{"compound": "TaSe3", "space_group": "P21/m", "system": "Y substituting for Ta (site 2 of 2), 1 in 8", "method": "r²SCAN+rVV10", "DOS within ~0.4 eV of EF [states/eV per atom]": 0.156}
{"compound": "Nb₃TiC₂Ge₂", "space_group": "P3m1, no. 156", "system": "Tiᵢ⁰ defect, 32-atom cell", "method": "DFT (PBEsol)", "DOS within ~0.4 eV of EF [states/eV per atom]": 0.452}
{"compound": "Fr₂AlSb₂", "space_group": "C2/c, no. 15", "system": "Cd_Al defect, 1 in 6", "method": "DFT (PBEsol)", "remark": "doubtful: the average over energy may be far from the value at the Fermi level itself, and can even change the other way", "DOS within ~0.4 eV of EF [states/eV per atom]": 0.793}
{"compound": "Pt3Se4", "space_group": "I41/amd", "method": "GFN1-xTB (tight binding)", "DOS within ~0.4 eV of EF [states/eV per atom]": 0.467}
{"compound": "La₂Zn₅Sn", "space_group": "P2₁/m, no. 11", "system": "Ba_La defect (15-fold site), 1 in 8", "method": "optPBE-vdW", "DOS within ~0.4 eV of EF [states/eV per atom]": 0.519}
{"compound": "SrYPb₆", "space_group": "Fm3̄m, no. 225", "system": "Sr_Y⁰ defect, 32-atom cell", "method": "HLE17", "DOS within ~0.4 eV of EF [states/eV per atom]": 0.469}
{"compound": "Fe4PdNi7", "space_group": "Cmmm", "method": "DFT (PBEsol)", "DOS within ~0.4 eV of EF [states/eV per atom]": 1.167, "spin polarisation in the vicinity of the Fermi level [%]": -43.70, "maximum zone-centre vibrational frequency of the computational cell [cm^-1]": 293.8, "highest spin moment of any atom [Bohr magnetons]": 2.673, "energy relative to the composition-weighted average of Fe₅Ni₇ and Pd₅Ni₇ in their Cmmm forms [meV per atom]": -0.772}
{"compound": "Ni₃CuAl₂", "space_group": "Cmmm, no. 65", "system": "V_Ni⁰ defect (next to 6 Al, 2 Cu and 4 Ni), 36-atom cell", "method": "r²SCAN+rVV10", "DOS within ~0.4 eV of EF [states/eV per atom]": 0.451}
{"compound": "TaNiP", "space_group": "Pnma, no. 62", "method": "HISS", "DOS within ~0.4 eV of EF [states/eV per atom]": 0.171}
{"compound": "HfMoN", "space_group": "P4/nmm, no. 129", "method": "DFT (PBEsol)", "DOS within ~0.4 eV of EF [states/eV per atom]": 0.417}
{"compound": "Mn (manganese)", "space_group": "P6₃/mmc, no. 194", "system": "Ni_Mn defect (site 1 of 2), 4.17% Ni", "method": "HSE06 hybrid DFT", "remark": "doubtful: the average over energy may be far from the value at the Fermi level itself, and can even change the other way", "DOS within ~0.4 eV of EF [states/eV per atom]": 0.720}
{"compound": "Ca₃MgN", "space_group": "Pm3̄m, no. 221", "system": "Bi_Mg defect, 1 in 8", "method": "r2SCAN meta-GGA", "DOS within ~0.4 eV of EF [states/eV per atom]": 0.623}
{"compound": "Ti5Si3", "space_group": "P63/mcm", "system": "Y substituting for Ti (8-fold site), 1 in 20", "method": "HSE06 hybrid DFT", "DOS within ~0.4 eV of EF [states/eV per atom]": 0.425}
{"compound": "NbRh", "space_group": "P4/mmm, no. 123", "system": "Cu_Rh defect, 1 in 16", "method": "N12", "DOS within ~0.4 eV of EF [states/eV per atom]": 0.893}
{"compound": "Mg₁₄InBi", "space_group": "P6̄m2, no. 187", "system": "V_Mg⁰ defect (next to 1 Bi, 1 In and 10 Mg), 48-atom cell", "method": "DFT (PBEsol)", "remark": "doubtful", "DOS within ~0.4 eV of EF [states/eV per atom]": 0.417}
{"compound": "Sc₄Au₃Ge", "space_group": "R3̄m, no. 166", "system": "V_Au⁰ defect (next to 3 Au, 3 Ge and 8 Sc), 32-atom cell", "method": "r²SCAN+SOC", "remark": "doubtful: the average over energy may be far from the value at the Fermi level itself, and can even change the other way", "DOS within ~0.4 eV of EF [states/eV per atom]": 0.671}
{"compound": "Y3SnGe3", "space_group": "Cmcm", "method": "SG4", "DOS within ~0.4 eV of EF [states/eV per atom]": 0.353, "energy relative to the composition-weighted average of Y₃Ge₄ and Y₃Sn₄ in their Cmcm forms [meV per atom]": -29.23}
{"compound": "Ba2AuSb", "space_group": "P4/mmm", "system": "neutral Sb interstitial, 32-atom cell", "method": "vdW-DF2", "DOS within ~0.4 eV of EF [states/eV per atom]": 0.441}
{"compound": "Ni₂In₃", "space_group": "P3̄m1, no. 164", "system": "Ru_In defect (11-fold site), 1 in 18", "method": "DFT (PBEsol)", "DOS within ~0.4 eV of EF [states/eV per atom]": 0.495}
{"compound": "Mg4Pt2PdAg", "space_group": "R-3m", "method": "DFT (PBEsol)", "DOS within ~0.4 eV of EF [states/eV per atom]": 0.331}
{"compound": "Ba₃SbO₆", "space_group": "R3̄, no. 148", "system": "Si_Sb defect, 1 in 4", "method": "HSE06 hybrid DFT", "DOS within ~0.4 eV of EF [states/eV per atom]": 0.560}
{"compound": "β-Mn-type Mo₃Al₂C", "system": "Cd_Mo defect, 1 in 12", "method": "OFR2", "DOS within ~0.4 eV of EF [states/eV per atom]": 0.590}
{"compound": "Ti2RuSi2", "space_group": "P4/mbm", "method": "SG4", "DOS within ~0.4 eV of EF [states/eV per atom]": 0.688}
{"compound": "RbWCl₆", "space_group": "R3̄m, no. 166", "system": "Ta_W defect, 1 in 4", "method": "DFT-LDA", "remark": "doubtful: the cells may be in different spin or electronic states, so their differences needn't come from the stated change", "DOS within ~0.4 eV of EF [states/eV per atom]": 0.701}